First-principles data

DFT-LDA run on CsSc2S3 [P-3m1], (10-10) surface finished: γ_surf = 0.75 J m-2
r2SCAN meta-GGA run on hexagonal ordered CdTe0.75Se0.25(10-10) surface [P6_3mc] finished: γ_surf = 0.24 J m-2
r2SCAN+rVV10 run on rhombohedral InGeTe2(10-14) surface [R-3m] finished: γ_surf = 0.37 J m-2
r2SCAN meta-GGA run on cubic Al2BeO4(311) surface [Fd-3m] (remark: may be polar) finished: γ_surf = 2.00 J m-2
DFT (PBEsol) run on LaOsSiH2 [P63/mmc], (10-12) surface finished: γ_surf = 1.23 J m-2
r2SCAN meta-GGA run on monoclinic Au2Cu6Pd4Y(100) surface [Cm] finished: γ_surf = 1.38 J m-2
r2SCAN meta-GGA run on trigonal MgSrBa2Si2O8(01-11) surface [P-3m1] finished: γ_surf = 0.82 J m-2
r2SCAN meta-GGA run on triclinic FrRb11O11C12N12Se(12-3) surface [P1] finished: γ_surf = 0.16 J m-2
r2SCAN meta-GGA run on orthorhombic AlCo2B2(131) surface [Cmmm] finished: γ_surf = 1.91 J m-2
r2SCAN meta-GGA run on tetragonal ZnCu2SiO4(001) surface [I-42d] finished: γ_surf = 1.21 J m-2
r2SCAN meta-GGA run on CaMgHf2O6 [P42/nmc], (001) surface finished: γ_surf = 1.65 J m-2
r2SCAN meta-GGA run on ThTc3B2 [P6/mmm], (10-11) surface finished: γ_surf = 2.23 J m-2
r2SCAN meta-GGA run on Mo2AlB2 [P4/mbm], (221) surface finished: γ_surf = 2.94 J m-2
r2SCAN meta-GGA run on orthorhombic Au3Pd6H(301) surface [Pmmn] finished: γ_surf = 1.26 J m-2
r2SCAN meta-GGA run on orthorhombic CoFeTaTiAs2(100) surface [Pmm2], no spin finished: γ_surf = 2.46 J m-2
r2SCAN meta-GGA run on orthorhombic AuAgNa2O2(001) surface [Fmmm] finished: γ_surf = 0.42 J m-2